DFT results

Q: What does B3LYP-D4/C-PCM with no outer waters give for aqueous [WO(C6H4O2)(OH)2(H2O)] (distorted octahedral, singlet, ligand bound by 2 phenolic O; ligand, in any protonation state: catecholate)?
A: The internuclear distance between the most positively charged H and the O bonded to it is 0.972 Å, the E_ZPE is 373.0 kJ mol⁻¹ and the ligancy of W is 6.

Task: estimate the HSE06 result for a vacancy of C next to a vacancy of Si in 4H-SiC in P63mc (4H polytype, charge -1, spin 1/2, on the quasi-cubic site of C and the quasi-cubic site of Si, about Cs symmetry, nucleus: Si with 4 C at 1.80 to 1.92 Å, 4.84 Å from the atom with the most spin, mean of 2 alike) (remark: the isotropic part lacks core polarization).
Answer: weakest principal silicon-29 hyperfine coupling 2.37 MHz, intermediate-magnitude principal value of the ²⁹Si hyperfine tensor 4.27 MHz and ²⁹Si A-tensor eigenvalue of greatest magnitude 4.41 MHz

Task: estimate the B3LYP-D4/C-PCM result for the second transition state in the aqueous oxidation of the Si-Sb bond of SiH2(OH)-SbH2 (a cluster model of antimony-doped silicon) by HO2⁻ (3 further explicit waters, etchant at 1 mol/L, multistep oxidation; at this point: Sb-O forms, Si-Sb breaks and O-O breaks).
Answer: Si–Sb distance to the leaving group 2.902 Å and imaginary-mode frequency νi (magnitude) 344 cm^-1

Q: What does r2SCAN molecular dynamics give for the recoil ejection of Cl from the surface of (OH + H)/Si(100)-(2×1) (one pair per dimer, all OH on one side of the row, then OH → Cl at 1.7 nm⁻²) (primary knock-on atom Cl, 0.10 Å deeper than the outermost atom, 1 Cl–Si bond to the slab, directed along the normal toward vacuum, 1.18 nm² cell, 0 K) (remark: this method missed its lab check on differences between elements' cohesive energies; from the kinematics of one elastic head-on hit from behind, so not a sputtering threshold)?
A: The incident He ion energy Ei at which T_max reaches the recoil threshold is 13.4 eV, the incident Ne ion energy Ei at which T_max reaches the recoil threshold is 5.28 eV, the incident Ar ion energy Ei at which T_max reaches the recoil threshold is 4.90 eV, the incident Kr ion energy Ei at which T_max reaches the recoil threshold is 5.85 eV, the incident Xe ion energy Ei at which T_max reaches the recoil threshold is 7.30 eV and the minimum electron kinetic energy needed to reach the recoil threshold is 73.6 keV.

Q: What does LAK + defect scattering theory give for Pt on the Si site (Pt_Si) in TaSi₂ in P6₂22, No. 180 (remark: not checked against measurements)?
A: The direction-averaged residual resistivity per atomic percent in the dilute limit is 60.4 μΩ cm per at.%.

Task: estimate the DD-r2SCAN result for La on the Hf site (La_Hf) in monoclinic HfO₂ (spin magnetic moments of 1 and 0 μB in charge states 0 and -1, respectively) (remark: such values missed their lab check).
Answer: 1D effective phonon energy ħΩ, charge 0, 0/-1 CCD 26 meV, Franck–Condon shift dFC in charge state -1, from the geometry of charge state 0 1.63 eV, electron–phonon coupling strength (Huang–Rhys factor) in charge state -1, from the geometry of charge state 0 51, 1D effective phonon energy ħΩ, charge -1, 0/-1 CCD 28 meV and FWHM at 0 K of the luminescence from electron capture by a centre of charge 0 0.62 eV

Task: estimate the scalar-relativistic MP2 result for the Na–Os pair (neutral atoms, isolated) (lowest state found, referenced to the free atoms) (remark: not checked against measurements; lacks spin-orbit coupling, which matters here).
Answer: interaction energy at a separation of 0.9 Å 152.4 eV, interaction energy at a separation of 1 Å 98.54 eV, interaction energy at a separation of 1.1 Å 63.32 eV, interaction energy at a separation of 1.2 Å 40.88 eV, interaction energy at a separation of 1.3 Å 26.45 eV and interaction energy at a separation of 1.4 Å 17.18 eV

Task: estimate the transition-state theory with Eckart tunneling on CCSD(T)//ωB97X-D3(BJ) result for the gas-phase reaction Zn(C₂H₅)₂ + HCl → Zn(C₂H₅)Cl + C₂H₆ (remark: the same calculation in ωB97M-V missed its lab check on rates; its basis overbinds saddles with such heavy atoms, so the barrier is probably too low).
Answer: common logarithm of the high-pressure limiting rate coefficient in cm³ molecule⁻¹ s⁻¹ at 100 °C -16.6, common logarithm of the high-pressure limiting rate coefficient in cm³ molecule⁻¹ s⁻¹ at 200 °C -15.9, common logarithm of the high-pressure limiting rate coefficient in cm³ molecule⁻¹ s⁻¹ at 300 °C -15.4 and common logarithm of the high-pressure limiting rate coefficient in cm³ molecule⁻¹ s⁻¹ at 400 °C -15.0

Q: What does DD-r2SCAN give for Tc on the Si site (Tc_Si) in zinc blende Si₀.₅Ge₀.₅ (alloy with ordered site occupancy, spin-only moment 1 μ_B at charge state 0, 0 μ_B at charge state -1) (remark: such values missed their lab check)?
A: The Franck–Condon shift dFC in charge state 0, from the geometry of charge state -1 is 0.05 eV, the electron–phonon coupling strength (Huang–Rhys factor) in charge state 0, from the geometry of charge state -1 is 2.1, the 1D effective phonon energy ħΩ, charge 0, 0/-1 CCD is 25 meV, the Franck–Condon shift dFC in charge state -1, from the geometry of charge state 0 is 0.06 eV, the electron–phonon coupling strength (Huang–Rhys factor) in charge state -1, from the geometry of charge state 0 is 2.1 and the 1D effective phonon energy ħΩ, charge -1, 0/-1 CCD is 26 meV.

Q: What does r²SCAN give for Al segregated to the coincidence interface between Cu(111) and Ru(0001) (replacing one Cu atom 3.2 Å from the interface, one solute per 0.72 nm², 13:12 commensurate surface cells, twist angle 16.1°, in-plane strains of -2.7% and -2.7% in Ru) (remark: not checked against measurements; an idealized interface, with no sites tried inside the Ru)?
A: The E_seg relative to a substitutional site in bulk Cu (negative if bound) is -0.04 eV.

Task: estimate the HISS result for an O vacancy near the interface of amorphous HfO2 on amorphous Al2O3 (0.5 Å into the amorphous HfO2 from interface 2, at a site bonded to 1 Al + 3 Hf) (remark: one site in one model; a metastable level in HSE06; not converged with the cell's size; a lower structure may be missing; the same calculation in HSE06 missed its lab check).
Answer: Et − Ev (+2/+1), a-HfO₂ 4.96 eV

Q: What does r²SCAN give for an O atom (bonded to 4 In and 1 Ga; to 3 In and 1 Ga without the defect; 3.37 Å from the defect) at interstitial H (charge -1; as H on metal; nearest metals Zn at 1.6 Å, In at 2.0 Å, Zn at 3.0 Å, Ga at 3.1 Å and Zn at 3.2 Å) in amorphous In-Ga-Zn oxide (In:Ga:Zn = 5:1:6) (remark: not checked against measurements; a learned potential made the glass; usually not the lowest form at this charge; without the cell's charged background, about 0.2 eV higher per unit of positive charge; with the core hole its sign may differ)?
A: The initial-state O 1s core-level shift (CLS) from the mean O binding energy in the defect-free film is -0.40 eV and the change in the atom's initial-state O 1s binding energy on introducing the defect is -0.48 eV.

Task: estimate the HSE06 result for F on O's site in amorphous Ga2O3 (mean over 8 sites with 2 Ga around the defect's anion, Fermi level at the conduction band minimum, against ½F2 and ½O2) (remark: a learned potential made the glass; not checked against measurements).
Answer: energy required to form the defect in charge state +1 0.15 eV

Task: estimate the r2SCAN on r2SCAN+rVV10 geometries result for one CO molecule in porous organosilicate glass (SiCOH) with two methyl groups to three Si (modelled as Si27C18O45H54) (at one cell's bottleneck, centred 2.93 Å from the nearest atom of the undisturbed glass, closest contact C to H 2.85 Å) (remark: not checked against measurements; the glass is a bond-switching model; what the saddle joins is unconfirmed; a lower path may be missing; the top is approximate, as no saddle converged).
Answer: activation energy for permeation, from the gas phase to the top of the easiest path through the glass -0.03 eV and migration barrier from the lowest-energy site to the highest saddle point on the most favorable path through the glass 0.04 eV

Task: estimate the LAK result for rutile TaO₂ in P4₂/mnm, No. 136 (r2SCAN lattice parameters and atomic positions) (remark: the lattice has imaginary phonons at 295 K in one or more functionals).
Answer: product of bulk resistivity and electron mean free path for current along a, with constant mean free path 24.6 ×10⁻¹⁶ Ω m², product of bulk resistivity and electron mean free path for current along c, with constant mean free path 6.49 ×10⁻¹⁶ Ω m² and product of bulk resistivity and electron mean free path ρ0λ (constant λ, conductivity averaged over directions) 12.8 ×10⁻¹⁶ Ω m²

Task: estimate the harmonic transition-state theory on rev-vdW-DF2 result for hfac ligand decomposition on Ir(111) (hfac* → CF₃C(O)CC(CF₃)O* + H*) (hfac: hexafluoroacetylacetonate) (remark: this method missed its lab check on barriers).
Answer: log10 k_fwd (s⁻¹) at 200 °C 7.6, log10 k_fwd (s⁻¹) at 300 °C 8.6, log10 k_fwd (s⁻¹) at 400 °C 9.4 and common logarithm of the rate constant of the back reaction in s⁻¹ per site, at 300 °C and unit coverages 6.3

Task: estimate the rev-vdW-DF2 result for the reaction Al(acac)Cl* → Al(acac)* + Cl* on Al-terminated RuAl(100) (acac: acetylacetonate) (remark: the saddle has no imaginary mode on a rigid slab).
Answer: r(Al···Cl) of the scissile bond in the transition structure 3.65 Å, q_Bader(ads) at the TS -2.50 e and ZPE(TS) − ZPE(reactant state) -0.04 eV

Task: estimate the RPBE//r2SCAN+rVV10 result for the reaction OH(surface) + 1/2 F2(g) → F(surface) + 1/2 O2(g) + 1/2 H2(g) on rearranged variant of OH/a-Al₂O₃ after 0.9 F-for-OH substitutions per nm² (cell area 1.11 nm²) (remark: not checked against measurements; one patch of a glass that a learned potential made).
Answer: mean energy of reaction for building up this coverage from zero -0.98 eV

Q: What does B2GP-PLYP-D3(BJ)//ωB97X-D3(BJ) give for dissociative electron capture by gaseous V(O)H₂ to give VH₂⁻ and atomic oxygen (remark: not checked against measurements)?
A: The Eth (thermochemical, 0 K) is 5.96 eV.

Task: estimate the optB88-vdW//rev-vdW-DF2 result for the reaction MoCl5* + Si* → MoCl4* + SiCl* on Mo(110) precovered with 10.7 Si per nm² (1.12 nm² cell) (remark: the same calculation in rev-vdW-DF2 missed its lab check on clean surfaces' barriers; an adsorbed state may be short-lived; it may split as it lands; the saddle has no imaginary mode on a rigid slab; the barrier may be too low, as DFT didn't follow the whole path; DFT didn't follow the whole path).
Answer: activation energy relative to the separately adsorbed reactants 0.44 eV

Task: estimate the HSE06 result for Al on the W site (Al_W) in 2H-WS₂ (μi = μi(pure element) for every species) (remark: a hybrid suits this metal reservoir poorly; not checked against measurements).
Answer: defect formation energy ΔHD,q (q = -2, EF = EV) 4.45 eV

Q: What does r2SCAN-D4//ωB97X-D3(BJ) give for the formation of VOCl₂ and HCl from VOCl₃ and a free H atom via gas-phase abstraction (remark: the same calculation in ωB97M-V missed its lab check on activation energies; a lower saddle may exist)?
A: The activation enthalpy at 298 K relative to the separated reactants on the doublet surface is -6.2 kJ mol⁻¹.

Q: What does transition-state theory on r2SCAN+rVV10 give for the reaction Si-O + H2 → Si-H + H-O of one molecule with one Si-O bond in hydrogen-free a-SiOC containing 9 at.% carbon (Si₄₂C₁₀O₆₄ cell) (scission of one 1.7 Å bond chosen for its low-lying transition state, with 3 O and 1 C around the attacked silicon and 2 Si subtending 125° at the leaving oxygen) (remark: not checked against measurements; the glass is a bond-switching model; no tunnelling or back reaction)?
A: The decadic logarithm of the kinetic prefactor in s⁻¹ with the zero-point vibrational term at 900 °C is 9.0.

Q: What does r²SCAN give for one H atom replacing O in the W(001)/o-Hf₀.₅Zr₀.₅O₂/W(001) structure (site coordinated to 2 Hf and 1 W, 1.9 Å from the electrode's surface plane at interface 1, 7.5×10¹³ cm⁻²) (remark: one site in one model; the oxide holds a little charge at the Fermi level; only its sign was checked against measurements)?
A: The shift of the metal/oxide barrier for electrons (positive toward higher effective work function) is 0.03 eV.